DFT results

crystal & symmetry & system & method & calculated band-gap energy [eV] & experiment \\
\hline
CaF$_2$ (calcium fluoride) & P4$_2$/mnm, No. 136 & under biaxial strain of +3.6% in the (001) plane, other dimensions fixed & HSE06@PBE & 8.7 & unstrained CaF2 (Fm-3m): band gap = 12.6 eV \\
LiV$_2$O$_4$ spinel & - & initial structure: Fd-3m & DFT (PBEsol) & 0.0 & - \\
Ti$_2$CN & P4/mmm, No. 123 & +1% uniaxial strain parallel to [100] & DFT (r2SCAN) & 0.0 & - \\
CaGaGeH & P3m1, No. 156 & under biaxial strain of +2% in the (0001) plane, other dimensions fixed & revPBE & 0.4 & - \\